compound & system & functional & remark & result \\
\hline
non-crystalline HfO2 with 6.7 surface OH groups per square nanometer & reaction C7H18NO3Si* + H* → C7H19NO3Si at a full inhibitor layer of (3-aminopropyl)triethoxysilane (bound by APTES + H* → SiC7H18NO2* + C2H6O; 1.7 per nm²), slab cell with a surface area of 1.19 nm² & transition-state theory on rev-vdW-DF2//r2SCAN+rVV10 & r2SCAN+rVV10 missed its lab check on layers' densities and losses; one patch of a glass that a learned potential made; the loss may only thin the layer; the reference surface relaxed to a lower form & log10 of the site-normalized net reaction rate in s⁻¹ at 150 °C, with competing channels neglected -18.3; log10 of the site-normalized net reaction rate in s⁻¹ at 250 °C, with competing channels neglected -10.4; log10 of the site-normalized net reaction rate in s⁻¹ at 350 °C, with competing channels neglected -5.1; log10 of the site-normalized net reaction rate in s⁻¹ at 450 °C, with competing channels neglected -1.3 \\
bare TiN(100) & reaction [CH3O3S]* + MoCl5 → Cl* + [CH3O3S]MoCl4* at a full inhibitor layer of methanesulfonic acid (bound by MeSO3H → CH3SO3* + ½ H2; 5.6 per nm²), less one molecule per cell,, 1.78 nm² cell, gas at 10 Pa & transition-state theory on r2SCAN+rVV10 & not checked against measurements; each molecule is taken to wait as the bound ion; from a constrained structure, not a true saddle; the adsorbed precursor is ionized, so this holds only at about one per cell; the final products' energy is unknown; with estimated vibrations & log10 of the site-normalized net reaction rate in s⁻¹ at 250 °C, with competing channels neglected -29.1; log10 of the site-normalized net reaction rate in s⁻¹ at 400 °C, with competing channels neglected -21.9; log10 of the site-normalized net reaction rate in s⁻¹ at 550 °C, with competing channels neglected -18.3 \\
Ru (0001), bare & reaction Hf(MeCp)2Me2 → Hf(MeCp)Me2* + MeCp* (Hf(MeCp)2Me2 = dimethylbis(methylcyclopentadienyl)hafnium) at a full inhibitor layer of aniline (bound by aniline → C6H6N* + ½ H2; 1.9 per nm²), less one molecule per cell,, surface cell area 1.57 nm², p = 10 Pa & transition-state theory on optB88-vdW//r2SCAN+rVV10 & not checked against measurements; from a constrained structure, not a true saddle; other bonds change too; the product can fall back, so it assumes a further step that takes 1 s; with estimated vibrations & log10 of the site-normalized net reaction rate in s⁻¹ at 150 °C, with competing channels neglected 2.6; log10 of the site-normalized net reaction rate in s⁻¹ at 250 °C, with competing channels neglected 2.1; log10 of the site-normalized net reaction rate in s⁻¹ at 350 °C, with competing channels neglected -0.2 \\
non-crystalline SiO2 with 4.1 surface OH groups per square nanometer & reaction O-H* + Hf(NMe2)4 → O-Hf(NMe2)3* + HNMe2 (Hf(NMe2)4 = tetrakis(dimethylamido)hafnium) at a full inhibitor layer of octylphosphonic acid (bound by OctPO3H2 + OH* → PC8H18O3* + H2O; 4.1 per nm²), less one molecule per cell,, surface cell area 1.45 nm², p = 10 Pa & transition-state theory on rev-vdW-DF2//r2SCAN+rVV10 & not checked against measurements; an unconfirmed saddle; one patch of a glass that a learned potential made; the reference layer relaxed to a lower form; the separated products may be too high; the slab has a lower form; with estimated vibrations & log10 of the site-normalized net reaction rate in s⁻¹ at 150 °C, with competing channels neglected -12.1; log10 of the site-normalized net reaction rate in s⁻¹ at 250 °C, with competing channels neglected -10.4; log10 of the site-normalized net reaction rate in s⁻¹ at 350 °C, with competing channels neglected -9.2 \\
Cu (111), bare & reaction [C2H3O2]* + HfI4 → I* + [C2H3O2]HfI3* at a full inhibitor layer of acetic acid (bound by AcOH → C2H3O2* + ½ H2; 6.7 per nm²), less one molecule per cell,, surface cell area 1.48 nm², p = 10 Pa & transition-state theory on rev-vdW-DF2//r2SCAN+rVV10 & not checked against measurements; from a constrained structure, not a true saddle; the top may be a constrained point on the way into the layer; with estimated vibrations & log10 of the site-normalized net reaction rate in s⁻¹ at 150 °C, with competing channels neglected -4.9; log10 of the site-normalized net reaction rate in s⁻¹ at 250 °C, with competing channels neglected -4.2; log10 of the site-normalized net reaction rate in s⁻¹ at 350 °C, with competing channels neglected -3.6 \\
W (110), bare & reaction Mo(cht)(CO)3 → C10H7MoO3* + H* (by C-H scission; Mo(cht)(CO)3 = tricarbonyl(cycloheptatriene)molybdenum) at a full inhibitor layer of aniline (bound by aniline → C6H6N* + ½ H2; 2.7 per nm²), less one molecule per cell,, surface cell area 1.48 nm², p = 10 Pa & transition-state theory on optB88-vdW//r2SCAN+rVV10 & not checked against measurements; assumes that the H is carried off; with estimated vibrations & log10 of the site-normalized net reaction rate in s⁻¹ at 150 °C, with competing channels neglected 4.2; log10 of the site-normalized net reaction rate in s⁻¹ at 250 °C, with competing channels neglected 3.9; log10 of the site-normalized net reaction rate in s⁻¹ at 350 °C, with competing channels neglected 2.8 \\